1. α-cristobalite SiO2(101) surface with 4.9 single silanol groups per nm², band of the Si-O stretch of OH bonded to Si (mixed with the motion of the slab's own bonds; bend of OH bonded to Si; the higher in wavenumber of 2 such; 7 modes per cell) at the reacting site before the step Zr-O-H* + HfCl4 → Zr-O-HfCl3* + HCl (earlier: ZrCl4 binds at O-H and loses Cl as HCl, then H2O replaces the grafted group's Cl with OH, releasing HCl (three times)), 1.6 nm² supercell: rev-vdW-DF2 (remark: such values missed their lab check in r2SCAN+rVV10) harmonic wavenumber (intensity-weighted mean) 928 cm-1